Simulation summary

compound  symmetry  case  theory  remark  E_form [eV/atom]  measured
MnCu2Ga  Fm-3m  -  DFT (PBEsol)  -  -0.03  -
AlAsSiS  P3m1, No. 156  free-standing 2D crystal, 1L  rVV10  -  -0.48  -
AlZnRhIr  F-43m, No. 216  -  vdW-DF3-opt2  doubtful: it includes the strain energy of another functional's geometry  -0.69  -
Cu5Pd6Ta  Cmmm, No. 65  -  r2SCAN+SOC  doubtful: it includes the strain energy of another functional's geometry  -0.24  -
SrSiO3 (strontium metasilicate)  R-3m, No. 166  -  hybrid DFT (HSE06)  -  -2.94  SrSiO3 (C2/c): formation enthalpy -1633.9 kJ/mol (298 K)
Ag6Y2Ca  P6/mmm, No. 191  -  optPBE-vdW  doubtful: it includes the strain energy of another functional's geometry  -0.30  -
ZnSnSb2  I-42d  -  DFT-LDA  doubtful: it includes the strain energy of another functional's geometry  0.06  -
Ni2Si (dinickel silicide)  P-62m, No. 189  -  OFR2  -  -0.53  Ni2Si (Pnma): formation enthalpy -144 kJ/mol (298 K)
Ga2RhRu2Mn  C2/m, No. 12  -  DFT (PBEsol)  not the ground state  -0.35  -
Mg3Zn3S5Se  Cm  -  DFT (PBEsol)  -  -1.09  -
Zn3Mg2S4O  C2, No. 5  -  MACE-MPA-0+D3(BJ) (machine-learned potential)  -  -1.29  -
AlRhRuNb  P4mm, No. 99  -  DFT (r2SCAN)  -  -0.69  -
CaBa4F10  I4/m, No. 87  -  r2SCAN+SOC  doubtful: it includes the strain energy of another functional's geometry  -4.17  -
PbCsI2Cl  Pmn21, No. 31  -  PET-MAD-S 1.6 (machine-learned potential)  -  -1.50  -
AlLa  Cmcm, No. 63  -  vdW-DF3-opt1  doubtful: it includes the strain energy of another functional's geometry  -0.43  -
Mo3BaTe3  P63/m, No. 176  -  DFT (r2SCAN)  -  -0.73  -